rock-salt BaO, ε_biax = -1.2% in the (001) plane
functional: DFT (LDA)
static dielectric constant: 127.7
measured: unstrained BaO (rocksalt, Fm-3m): static permittivity = 34

Li₂BeSiTe₄ [I4̄, tetragonal]
functional: r2SCAN+D3(BJ)-ATM
static dielectric constant: 8.1